DFT results

Crystal  Space group  Theory  Result
SrGa<sub>2</sub>GeO<sub>6</sub>  C2/c, No. 15  r2SCAN shifted to the HSE06 gap  static refractive index n(0) 1.73; electronic part of the relative permittivity (ε<sub>el</sub>) 2.98; n at 589 nm 1.75; long-wavelength refractive-index anisotropy 0.078; birefringence at 589 nm 0.081; V-number 42
Cs<sub>2</sub>LiGeCl<sub>5</sub>  Cmc2<sub>1</sub>, No. 36  r2SCAN+rVV10 shifted to the HSE06 gap  static refractive index n(0) 1.79; electronic part of the relative permittivity (ε<sub>el</sub>) 3.20; n at 589 nm 1.83; long-wavelength refractive-index anisotropy 0.051; birefringence at 589 nm 0.056; V-number 25
Na<sub>2</sub>Zn<sub>2</sub>TeO<sub>6</sub>  C2/m, No. 12  r2SCAN shifted to the HSE06 gap  static refractive index n(0) 1.77; electronic part of the relative permittivity (ε<sub>el</sub>) 3.14; n at 589 nm 1.80; long-wavelength refractive-index anisotropy 0.083; birefringence at 589 nm 0.088; V-number 44
strontium magnesium tetrafluoride  Cmcm, No. 63  r2SCAN shifted to the HSE06 gap  static refractive index n(0) 1.43; electronic part of the relative permittivity (ε<sub>el</sub>) 2.04; n at 589 nm 1.43; long-wavelength refractive-index anisotropy 0.014; birefringence at 589 nm 0.014; V-number 110
NaCu<sub>2</sub>ZrCl<sub>8</sub>  P-1, No. 2  r2SCAN+rVV10 shifted to the HSE06 gap  static refractive index n(0) 2.12; electronic part of the relative permittivity (ε<sub>el</sub>) 4.50; n at 589 nm 1.88; long-wavelength refractive-index anisotropy 0.475; birefringence at 589 nm 0.306; threshold energy for direct absorption of 1 per micrometer 1.01 eV
KCrTeO<sub>6</sub>  P312, No. 149  r2SCAN shifted to the HSE06 gap  static refractive index n(0) 2.01; electronic part of the relative permittivity (ε<sub>el</sub>) 4.05; n at 589 nm 2.13; long-wavelength refractive-index anisotropy 0.180; birefringence at 589 nm 0.257; threshold energy for direct absorption of 1 per micrometer 2.61 eV
tetragonal CsPb<sub>2</sub>Cl<sub>5</sub>  -  r2SCAN+rVV10 shifted to the HSE06 gap  static refractive index n(0) 2.00; electronic part of the relative permittivity (ε<sub>el</sub>) 4.02; n at 589 nm 2.07; long-wavelength refractive-index anisotropy 0.065; birefringence at 589 nm 0.076; V-number 23
Rb<sub>2</sub>AgAuBr<sub>6</sub>  I4/mmm, No. 139  r2SCAN+rVV10 shifted to the HSE06 gap  static refractive index n(0) 3.16; electronic part of the relative permittivity (ε<sub>el</sub>) 9.99; n at 589 nm 1.91; long-wavelength refractive-index anisotropy 1.328; birefringence at 589 nm 1.718; threshold energy for direct absorption of 1 per micrometer 0.83 eV
FrAgPaS<sub>3</sub>  Cmcm, No. 63  r2SCAN+rVV10 shifted to the HSE06 gap  static refractive index n(0) 2.19; electronic part of the relative permittivity (ε<sub>el</sub>) 4.82; n at 589 nm 2.28; long-wavelength refractive-index anisotropy 0.160; birefringence at 589 nm 0.202; threshold energy for direct absorption of 1 per micrometer 2.66 eV
Tl<sub>3</sub>IF<sub>2</sub>  P2<sub>1</sub>/m, No. 11  r2SCAN shifted to the HSE06 gap + spin-orbit coupling  static refractive index n(0) 2.31; electronic part of the relative permittivity (ε<sub>el</sub>) 5.32; n at 589 nm 2.48; long-wavelength refractive-index anisotropy 0.063; birefringence at 589 nm 0.090; V-number 9.1
Li2ZnI4  Pnma  r2SCAN shifted to the HSE06 gap + spin-orbit coupling  static refractive index n(0) 2.03; electronic part of the relative permittivity (ε<sub>el</sub>) 4.11; n at 589 nm 2.09; long-wavelength refractive-index anisotropy 0.034; birefringence at 589 nm 0.039; V-number 22
Ca<sub>5</sub>Si<sub>2</sub>N<sub>6</sub>  C2/c, No. 15  r2SCAN shifted to the HSE06 gap  static refractive index n(0) 2.15; electronic part of the relative permittivity (ε<sub>el</sub>) 4.61; n at 589 nm 2.23; long-wavelength refractive-index anisotropy 0.042; birefringence at 589 nm 0.064; V-number 19
Cs<sub>2</sub>BeCrSe<sub>4</sub>  Fddd, No. 70  r2SCAN+rVV10 shifted to the HSE06 gap  static refractive index n(0) 2.26; electronic part of the relative permittivity (ε<sub>el</sub>) 5.11; n at 589 nm 2.25; long-wavelength refractive-index anisotropy 0.322; birefringence at 589 nm 0.663; threshold energy for direct absorption of 1 per micrometer 1.53 eV
C24H24N10O8Zn  P-1  r2SCAN+rVV10 shifted to the HSE06 gap  static refractive index n(0) 1.87; electronic part of the relative permittivity (ε<sub>el</sub>) 3.49; n at 589 nm 1.97; long-wavelength refractive-index anisotropy 0.594; birefringence at 589 nm 0.772; threshold energy for direct absorption of 1 per micrometer 3.37 eV
C<sub>8</sub>H<sub>17</sub>NO<sub>2</sub>  P2<sub>1</sub>, No. 4  r2SCAN+rVV10 shifted to the HSE06 gap  static refractive index n(0) 1.59; electronic part of the relative permittivity (ε<sub>el</sub>) 2.51; n at 589 nm 1.60; long-wavelength refractive-index anisotropy 0.041; birefringence at 589 nm 0.044; V-number 70
magnesium thiochromite  Fd-3m, No. 227  r2SCAN shifted to the HSE06 gap  static refractive index n(0) 2.55; electronic part of the relative permittivity (ε<sub>el</sub>) 6.51; n at 589 nm 2.74; threshold energy for direct absorption of 1 per micrometer 2.89 eV; calculated blueshift of the absorption onset from the bandgap 0.49 eV; threshold energy for direct absorption of 10 per micrometer 3.24 eV